DFT results

Calculations on the (112̄0) face of CsPbTlCl₆ (P312, no. 149) (film thickness 7.2 Å) with HSE06 yield a calculated band gap of 3.63 eV.

With PBEsol, we obtain for a Ni-for-Cu substitution in copper aluminate (CuAl₂O₄) (Fddd, no. 70) (1 out of 4) a density of states within about 0.4 eV of the Fermi level of 0.446 states/eV per atom, a spin polarisation near the Fermi level of -74.66 %, a net spin moment of the cell of 5 μB and a largest spin moment on one atom of 1.697 μB.

With rev-vdW-DF2, we obtain for a two-dimensional crystal of BiInSb₂Te₆ (Pm, no. 6) (1L) (remark: doubtful: the gap is so narrow that the bands may be inverted) a mean electron effective mass of 0.23 electron masses.

With r²SCAN+rVV10, we obtain for WCl₃Br (Immm, no. 71) a lattice constant a of 6.599 Å, a lattice constant b of 7.995 Å, a lattice constant c of 9.205 Å, a density of 5.061 g/cm³, a mean distance to the nearest neighbour of 2.380 Å and a mean distance from W to its 7 nearest neighbours of 2.463 Å.

Calculations on an As-for-Sb substitution (8-fold site) in La₃TiSb₅ (P6₃/mcm, no. 193) (1 out of 20) with HSE06 yield a density of states within about 0.4 eV of the Fermi level of 0.245 states/eV per atom.

With HSE06, we obtain for the (11-20) surface of PdNiF6 (R-3) (4.9 Å film) a mean distance to the nearest neighbour of 1.883 Å, a distance between the film's outermost nuclei of 6.097 Å and a shortest distance between two atoms of 1.834 Å.

With SevenNet-0 (machine-learned potential), we obtain for the (001) face of lead dioxide (PbO₂) (Pnma, no. 62) (film thickness 11.3 Å) a surface energy of 0.96 J/m².

With r2SCAN, we obtain for a neutral B interstitial in Ba₂Cu₄SnSb₃ (P4̄m2, no. 115) (supercell of 30 atoms) a density of states within about 0.4 eV of the Fermi level of 0.333 states/eV per atom.